Compound	Symmetry	System	Theory	Remark	Result
Mg$_{2}$O$_{8}$Ti$_{3}$	P1, #1	-	PBE0	-	calculated least direct gap 5.51 eV; density 3.95 g/cm³; energy above competing phases 37 meV/atom
F$_{4}$La$_{2}$S	R-3m, #166	-	r2SCAN+rVV10	-	volume 16.0 Å³/atom
irarsite (AsIrS)	P2$_{1}$3, #198	temperature: 300	Boltzmann equation in the hybrid HSE06	-	mean lattice thermal conductivity at 300 K by the Boltzmann equation in HSE06 46.33 W/(m K); lattice thermal conductivity in its worst direction at 300 K by the Boltzmann equation in HSE06 46.33 W/(m K); ratio of the best direction's lattice thermal conductivity to the worst's at 300 K by the Boltzmann equation in HSE06 1.00; mean width of the phonons, as a share of their frequency, at 300 K by the Boltzmann equation in HSE06 0.16 %; share of the lattice thermal conductivity that is tunnelling between modes at 300 K by the Boltzmann equation in HSE06 0.12 %
AlPt$_{2}$SbTi$_{2}$(111) surface	I-42d, #122	-	PBEsol	may be polar	surface energy 1.85 J/m2
Rb2Sn2O3	I213	carriers: holes	PBEsol, with the gap widened to HSE06's	-	electronic permittivity with the gap widened to HSE06's 4.3; static permittivity with the gap widened to HSE06's 9.1
Fe$_{2}$OS$_{2}$Sr	Pmmn, #59	-	r²SCAN	-	shear modulus 32 GPa; Young's modulus 81 GPa
As$_{4}$Mg	P4$_{1}$2$_{1}$2, #92	-	r2SCAN+rVV10	-	net magnetic moment 0.00 μB/atom
TiTaOs4AlSi	P4/mmm	temperature: 300	r²SCAN	without scattering by electrons	lattice thermal conductivity in its best direction at 300 K by the Boltzmann equation in r2SCAN 19.07 W/(m K); mean lattice thermal conductivity with one isotope of each element at 300 K by the Boltzmann equation in r2SCAN 19.16 W/(m K); lattice thermal conductivity along a at 300 K by the Boltzmann equation in r2SCAN 19.07 W/(m K); lattice thermal conductivity along b at 300 K by the Boltzmann equation in r2SCAN 19.07 W/(m K); lattice thermal conductivity along c at 300 K by the Boltzmann equation in r2SCAN 17.74 W/(m K)
BiTe$_{2}$Tl(10-17) surface	R-3m, #166	-	r2SCAN+rVV10	-	surface energy 0.36 J/m2
Sc2TeO6	P42/mnm	temperature: 300, mass of: Te, mass: 183.8	Boltzmann equation in r2SCAN, with Te's mass set to 183.8	-	mean lattice thermal conductivity at 300 K by the Boltzmann equation in r2SCAN, with one element's mass changed 17.51 W/(m K); lattice thermal conductivity in its best direction at 300 K by the Boltzmann equation in r2SCAN, with one element's mass changed 17.63 W/(m K); lattice thermal conductivity in its worst direction at 300 K by the Boltzmann equation in r2SCAN, with one element's mass changed 17.44 W/(m K); ratio of the best direction's lattice thermal conductivity to the worst's at 300 K by the Boltzmann equation in r2SCAN, with one element's mass changed 1.01; mean lattice thermal conductivity with one isotope of each element at 300 K by the Boltzmann equation in r2SCAN, with one element's mass changed 17.82 W/(m K); mean width of the phonons, as a share of their frequency, at 300 K by the Boltzmann equation in r2SCAN, with one element's mass changed 1.20 %
GeNb$_{6}$Pt	Pm-3, #200	-	r²SCAN	-	density 9.97 g/cm³; cohesive energy 6.39 eV/atom; states at Fermi level 1.208 per eV per atom
Al$_{2}$NiRu	P4/mmm, #123	-	PBEsol	-	resistivity at 300 K of a square wire 8 nm wide 22.4 μΩ cm
O$_{4}$TaTi	P-42$_{1}$m, #113	-	HSE06	-	formation energy -3.06 eV/atom
Dy$_{2}$Ge$_{2}$In	P4/mbm, #127	-	r²SCAN	-	shear modulus 36 GPa; Young's modulus 93 GPa
Hf3NiGe3	C2/m	(10-1) surface, no spin	r²SCAN	-	surface energy 1.86 J/m2
Cd$_{3}$GeLi$_{2}$SSe$_{2}$Te$_{3}$	Cm, #8	-	r2SCAN+rVV10	-	formation energy -0.65 eV/atom
RhVO4	Cm	no spin	r2SCAN+U	-	volume 10.2 Å³/atom
SnGeTeSe	R3m	-	r2SCAN+rVV10	-	density 6.00 g/cm³; cohesive energy 3.39 eV/atom
CuO$_{8}$V$_{3}$	P-1, #2	-	r²SCAN	-	density 3.79 g/cm³; energy above competing phases 27 meV/atom; cohesive energy 5.61 eV/atom
In$_{2}$S$_{5}$Zr	P-3m1, #164	-	r2SCAN+rVV10	-	shear modulus 23 GPa; Young's modulus 58 GPa
HfSe$_{4}$Sr$_{2}$	Pbam, #55	-	r2SCAN+rVV10	-	shear modulus 27 GPa; Young's modulus 70 GPa
TlPb4LaSe6	I41/amd	-	r2SCAN+rVV10	-	bulk modulus 47 GPa
CH$_{2}$O$_{2}$F$_{2}$·HF	P-1, #2	-	r2SCAN+rVV10	-	energy above competing phases 81 meV/atom
Cu$_{7}$Ru	Fm-3m, #225	-	r²SCAN	-	volume 11.8 Å³/atom
Al$_{2}$As$_{4}$GaGeLi	R3m, #160	-	HSE06	-	calculated least direct gap 1.23 eV
NbO$_{4}$V	P2/c, #13	-	r2SCANh	-	calculated band gap 2.14 eV
Ag$_{2}$Al	Cmcm, #63	-	r2SCAN+rVV10	-	volume 16.2 Å³/atom
B$_{2}$BeC$_{2}$	Pbcn, #60	-	r²SCAN	-	shear modulus 110 GPa; Young's modulus 268 GPa
FeO$_{14}$P$_{4}$Sb	Pna2$_{1}$, #33	-	r2SCAN+U	-	density 3.52 g/cm³; energy above competing phases 6 meV/atom
AsO$_{3}$Sc	R-3, #148	temperature: 300	Boltzmann equation in r2SCAN+rVV10	-	mean lattice thermal conductivity at 300 K by the Boltzmann equation in r2SCAN 15.61 W/(m K); mean width of the phonons, as a share of their frequency, in r2SCAN with dispersion forces at 300 K 1.7 %; share of the lattice thermal conductivity that is tunnelling between modes at 300 K by the Boltzmann equation in r2SCAN 1.64 %
Li$_{2}$N$_{4}$SrZr$_{2}$	R-3m, #166	-	HSE06	-	formation energy -1.30 eV/atom
AlAsIn$_{2}$Se$_{3}$	P222$_{1}$, #17	-	r2SCAN+rVV10	-	formation energy -0.69 eV/atom